DFT results

Q: What does HSE06+D3(BJ) give for Nb2TeSeS2 (space group Pm) (remark: doubtful: it includes the strain energy of another functional's geometry)?
A: The NbSeS–NbTeS mixing energy (R3m endmembers as reference) is -7.850 meV per atom.